DFT results

Within PBEsol ΔSCF on r2SCAN+rVV10 geometries, a Si atom (in H5Si2; bonded to 2 H and Si, and to O of the surface) of reacted Si2H6 (split into H5Si2 (on O) and H (on Si)) on dried amorphous SiO₂ substrate with exposed, strained silicon sites and 1.4 × 10¹⁴ free OH groups per cm² (coverage 0.69 per nm²) (remark: not checked against measurements; one small patch, and a learned potential made the glass; the surface is metastable, as it has a lower form; other products may be lower) is found to have a Si 2p3/2 core-electron binding energy shift (ΔCEBE) relative to Si bound to 3 H and Si in an isolated Si₂H₆ molecule of 0.01 eV.